First-principles data

Zn_C in diamond (C) (charge +1, spin 3/2, about Td symmetry, nucleus: C with 3 C at 1.50 Å and 1 Zn at 1.82 Å, with the most spin, mean of 4 alike) was studied in r2SCAN on HSE06 geometries (remark: in a test radical the isotropic part was over 25% off the all-electron value), where its isotropic ¹³C hyperfine coupling a equals 22.5 MHz and its axial ¹³C hyperfine coupling b (A∥ = a + 2b) equals 15.1 MHz.